DFT results

RuSnSe, (010)-oriented film, with a thickness of about 9 Å, orientation given in the ordered crystal's own axes
functional: r2SCAN
average DOS within approximately ±0.2 eV of the Fermi level: 0.590 states/eV per atom